Computed values

r²SCAN gives Sr2Y2CuAgSeSTe4 (space group #38) (SL with (m, n) = (1, 1)) an average distance between Ag and its 4 nearest neighbours of 2.677 Å.